Simulation summary

Pr2InN (Cmcm), (130) surface by r2SCAN meta-GGA → E_surf 0.95 J m-2
Fe7Ge (I4/mmm), (101) slab by r2SCAN meta-GGA → E_surf 2.13 J m-2
Dy2Co5B4 (Fmmm), (010) slab by r2SCAN meta-GGA → E_surf 2.18 J m-2
CuCd2AlS4 (I-4), (112) slab by r2SCAN meta-GGA → E_surf 0.63 J m-2
Cu (Fm-3m), (331) surface by r2SCAN meta-GGA → E_surf 1.80 J m-2 [experiment: Cu (Fm-3m): mean surface energy 1.65 J/m² (solid-vapour)]
BaTi2O5 (Cmcm), (111) slab by r2SCAN meta-GGA → E_surf 0.45 J m-2
Gd2O2Te (I4/mmm), (001) slab by r2SCAN meta-GGA (remark: may be polar) → E_surf 1.57 J m-2
AgCdGaTe3 (Cc), (33-1) slab by r²SCAN+rVV10 → E_surf 0.40 J m-2
RaAl2O4 (P6322), (10-12) slab by r2SCAN meta-GGA → E_surf 1.54 J m-2
Fe6Ga2Al (C2/m), (010) slab by r2SCAN meta-GGA → E_surf 1.66 J m-2
LaPdCd2 (Cmcm), (170) surface by r²SCAN+rVV10 → E_surf 1.27 J m-2
SrNb2O6 (Pbcn), (311) slab by r2SCAN meta-GGA → E_surf 0.89 J m-2
ZnGeAsP (I212121), (102) slab by r2SCAN meta-GGA → E_surf 0.81 J m-2
BiMnS2Cl (Pnma), (013) slab by r2SCAN meta-GGA → E_surf 0.30 J m-2
antiperovskite Nd3PbN (Pm-3m), (211) slab by r2SCAN meta-GGA → E_surf 1.02 J m-2
Mn3Co4Si (I4/mmm), (001) slab by r2SCAN meta-GGA → E_surf 2.29 J m-2
Sr2Ca(BO3)2 (C2/c), (20-1) surface by r2SCAN meta-GGA → E_surf 0.65 J m-2
Ti2GaN (P63/mmc), (10-11) slab by r2SCAN meta-GGA → E_surf 2.01 J m-2
Y3AlO6 (Cmc21), (221) slab by r2SCAN meta-GGA (remark: may be polar) → E_surf 1.33 J m-2
Mg4CdS5 (I-4m2), (101) surface by r2SCAN meta-GGA → E_surf 0.73 J m-2
CaRh6As4 (P-6m2), (11-21) slab by r2SCAN meta-GGA → E_surf 1.37 J m-2
Co21In2B6 (Fm-3m), (110) slab by r2SCAN meta-GGA → E_surf 2.32 J m-2
HfTiSb (I4/mmm), (116) slab by r2SCAN meta-GGA → E_surf 1.54 J m-2
ScHf (P-6m2), (20-21) slab by r2SCAN meta-GGA → E_surf 1.64 J m-2